Calculated properties

r2SCAN on HSE06 geometries gives Mg on Si's site next to Sc on Si's site in 4H-SiC (P63mc) (4H polytype, charge 0, spin 3/2, on the hexagonal site of Si and the quasi-cubic site of Si, about Cs symmetry, nucleus: Si with 4 C at 1.82 to 1.89 Å, 1.82 Å from the atom with the most spin, mean of 2 alike) (remark: the ground state is unsure) a spin density integrated over the atom's Voronoi cell of 0.002 electrons.